First-principles data

RPBE//rev-vdW-DF2 predicts that MeCp-precovered Ir(111) (1.9 ligands/nm²) with adsorbed OOH (surface cell area 1.61 nm²) (remark: the same calculation in rev-vdW-DF2 missed its lab check on clean surfaces; an adsorbed state may be short-lived) has a ΔE_form (ref. H2O(g) and H2(g)) of 3.72 eV.
optB88-vdW//rev-vdW-DF2 predicts that CHCHCCHCHCHCO on the (100) surface of rhodium (remark: the same calculation in rev-vdW-DF2 missed its lab check) has a formation energy E_f with respect to gaseous CH4, H2O and H2 of 5.74 eV.
RPBE//rev-vdW-DF2 gives RuCl on Ru/Si-terminated RuSi(110) (CsCl type) with 14.4 Si/nm² precoverage (surface cell area 0.97 nm²) (remark: the same calculation in rev-vdW-DF2 missed its lab check on clean surfaces; an adsorbed state may be short-lived) a formation energy relative to Ru(s), HCl(g) and H2(g) of -1.07 eV and an adsorption energy difference from the bare surface (positive if weaker) of -1.44 eV.
optB88-vdW//rev-vdW-DF2 gives Ni(CH3N(CH3)CH2C(CH3)O)(dmap) adsorbed on Al-terminated NiAl(100) (dmap: 1-dimethylamino-2-propoxide) (remark: the same calculation in rev-vdW-DF2 missed its lab check; close to its periodic image, so may depend on the cell's size) a formation energy (reference states: Ni(s), CH4(g), H2O(g), NH3(g), H2(g)) of 4.12 eV.
r2SCAN+rVV10//rev-vdW-DF2 gives Co(EtCp) adsorbed on Co/Si-terminated CoSi2(110) (remark: the same calculation in rev-vdW-DF2 missed its lab check) a formation energy relative to Co(s), CH4(g) and H2(g) of 5.97 eV.
r2SCAN+rVV10//rev-vdW-DF2 gives SiH2Cl/Mo3Si(110) (Si termination, PF3 precoverage 3.7 nm⁻²) (surface cell area 1.35 nm²) (remark: the same calculation in rev-vdW-DF2 missed its lab check on clean surfaces) a formation energy E_f with respect to gaseous SiH4, HCl and H2 of -1.70 eV and an adsorption energy difference from the bare surface (positive if weaker) of 0.32 eV.
r2SCAN predicts that interstitial nitrogen near the interface of SiO2 on Si3N4 (d = 1.2 Å from interface 1 into a-SiO2, bonding: 1 N (q = +3), 3 Si (q = -3), EF = VBM of a-Si3N4, reference: molecular N2) (remark: one site in one model; includes a wider rearrangement of the stack; the defect moves or rebonds away from this site; not checked against measurements) has a formation energy of the defect with charge q = -2 of 6.31 eV.
HSE06 gives F on O's site in amorphous In-Ga-Zn oxide (In:Ga:Zn = 3:1:1) (at an O site originally bonded to In at 2.10 Å, In at 2.18 Å, In at 2.23 Å, In at 2.40 Å, Fermi level at the conduction band minimum, against ½F2 and ½O2) (remark: a learned potential made the glass; not checked against measurements; one site in one model; includes a lasting rearrangement of the glass) a formation energy at charge +1 of -1.11 eV.
optB88-vdW//rev-vdW-DF2 predicts that Cu(P(CH3)3)Cp adsorbed on Cu(111) (remark: the same calculation in rev-vdW-DF2 missed its lab check) has a formation energy (against Cu(P(CH3)3)Cp(g)) of -1.86 eV.
rev-vdW-DF2 predicts that MoBr2 on Mo(110) with 6.2 preadsorbed Br atoms per nm² (surface cell area 1.12 nm²) (remark: this method missed its lab check on clean surfaces) has a formation energy relative to Mo(s), HBr(g) and H2(g) of -1.32 eV and an adsorption energy difference from the bare surface (positive if weaker) of 1.90 eV.
r2SCAN predicts that a Ge vacancy near the interface of SiO2 on Si0.75Ge0.25(110) strained to Si (2.9 Å into the Si0.75Ge0.25 from interface 1, at a site bonded to 1 Ge + 3 Si, Fermi level at the VBM of Si0.75Ge0.25, against Ge) (remark: one site in one model; not converged with the cell's size; not checked against measurements) has a formation energy of the defect with charge q = 0 of 3.45 eV.
HISS predicts that an O vacancy near the interface of nitrided SiO2 on 4H-SiC(11-20) (2.6 Å into the amorphous SiO2 from interface 1, at a site bonded to 2 Si, Fermi level at the VBM of 4H-SiC, against O2 molecules) (remark: one site in one model; a charge may be bound only by the small cell; not checked against measurements) has a formation energy of the defect with charge q = +1 of 6.76 eV.
RPBE//rev-vdW-DF2 gives CH3C(CH)O on the (111) surface of platinum (remark: the same calculation in rev-vdW-DF2 missed its lab check) a formation energy E_f with respect to gaseous CH4, H2O and H2 of 3.98 eV.
rev-vdW-DF2 predicts that Ni(CO) adsorbed on the Al-terminated Ni2Al3(10-11) surface (remark: this method missed its lab check) has an E_f (vs. Ni(s), CH4(g), H2O(g), H2(g)) of 0.78 eV.
HSE06 gives an O vacancy near the a-Al2O3/ZnO(11-20) interface (5.3 Å inside amorphous Al2O3 from interface 2, site coordinated by 3 Al, Fermi level at the valence band maximum of ZnO, relative to O2 molecules) (remark: one site in one model; not checked against measurements) a formation energy of the defect with charge q = +1 of 3.51 eV and a formation energy of the defect with charge q = 0 of 6.01 eV.
HSE06 gives Mo_Al point defect close to the interface of amorphous Al2O3 on amorphous InGaZnO4 (0.6 Å into the amorphous Al2O3 from interface 2, at a site bonded to 4 O, Fermi level at the VBM of amorphous InGaZnO4, against bcc Mo and fcc Al) (remark: one site in one model; includes a wider rearrangement of the stack; not converged with the cell's size; an unsure charge correction; a hybrid's energy for a metal is a doubtful reference; not checked against measurements) a formation energy of the defect with charge q = +3 of -3.49 eV.
RPBE//rev-vdW-DF2 gives acac adsorbed on Al/Cu-terminated η2-CuAl(001) (axes b < c < a) (acac: acetylacetonate) (remark: the same calculation in rev-vdW-DF2 missed its lab check) a formation energy E_f with respect to gaseous CH4, H2O and H2 of 4.68 eV.
r2SCAN predicts that interstitial Cl in a non-crystalline In-Ga-Zn mixed oxide (In:Ga:Zn = 3:2:1 by moles of metal) (where the charge -1 state is a chloride ion with Cl bound to one In at 2.60 Å and another at 2.85 Å, Fermi energy at the conduction band edge, relative to half a Cl2 molecule) (remark: a learned potential made the glass; not checked against measurements; one site in one model; includes a lasting rearrangement of the glass) has a formation energy at charge -1 of -0.63 eV.